Calculated properties

| Formula | Symmetry | Functional | Remark | ΔE vs. fluorite phase [meV atom⁻¹] |
|---|---|---|---|---|
| HfO2 | Pca21 | PBEsol | - | -52.59 |
| anatase-type ZrO2 | - | revPBE | doubtful: it includes the strain energy of another functional's geometry | -112.9 |